Calculations on NaSbS₂ (sodium antimony disulfide) (space group R3m) with PET-OMAD-S (machine-learned potential) (remark: without LO-TO splitting) yield a top zone-centre optical mode of 258 cm^-1.
With MACE-MPA-0 (machine-learned potential), we obtain for A15 V₃Al (-0.75% uniaxial strain along [110]) (remark: doubtful: the cells may differ in a second way, such as a distortion that only some of them made, so their differences needn't come from the stated change; without LO-TO splitting) a top zone-centre optical mode of 303 cm^-1.
Calculations on CaVO2H (space group P4/mmm) with SevenNet-l3i5 (machine-learned potential) (remark: not the ground state; doubtful: it relaxed to a cell whose proportions differ from the given one's by over 8%; without LO-TO splitting) yield a top zone-centre optical mode of 1994 cm^-1.
With DFT (PBEsol), we obtain for Nb (niobium) (space group Fddd) (+0.75% biaxial strain in the (010) plane) (remark: without LO-TO splitting) a top zone-centre optical mode of 225 cm^-1.
Calculations on In3AlP3Sb (space group R3m) with PET-OMat-S (machine-learned potential) (remark: without LO-TO splitting) yield a top zone-centre optical mode of 335 cm^-1.
With DFT (PBEsol), we obtain for TaWTi (space group Amm2) (remark: without LO-TO splitting) a top zone-centre optical mode of 249 cm^-1.
Calculations on MgCdGe₂As₄ (space group I4̄) (+2% uniaxial strain along [100], other dimensions held) with r2SCAN meta-GGA (remark: without LO-TO splitting) yield a top zone-centre optical mode of 285 cm^-1.
With SevenNet-l3i5 (machine-learned potential), we obtain for Pt4SiGe3 (space group Pmm2) (on the lattice of Sn4SiGe3) (remark: without LO-TO splitting) a top zone-centre optical mode of 242 cm^-1.
Calculations on K2NaTlI4 (space group P2/m) with DFT (PBEsol) (remark: without LO-TO splitting) yield a top zone-centre optical mode of 130 cm^-1.
Calculations on Ca₂AsSb₂ (space group Immm) with DFT (PBEsol) (remark: without LO-TO splitting) yield a top zone-centre optical mode of 220 cm^-1.
With HSE06 hybrid DFT, we obtain for the Ti-Rh compound TiRh₂ (space group Cmmm) (+1% biaxial strain in the (001) plane) (remark: without LO-TO splitting) a top zone-centre optical mode of 281 cm^-1.
Calculations on Y₄GaN₅ (yttrium gallium nitride) (space group Immm) with HSE06 hybrid DFT (remark: without LO-TO splitting) yield a top zone-centre optical mode of 632 cm^-1.